Compound; Space group; Theory; Result
SrLaBiCl2; P3m1; DFT (r2SCAN); "D_calc 5.22 g/cm^3; decomposition energy ΔE_d (compound minus competing phases) 112 meV per atom; cohesion energy 4.25 eV/atom"
F2GeK2O2; I4/mmm, no. 139; DFT (r2SCAN); calculated energy band gap 1.12 eV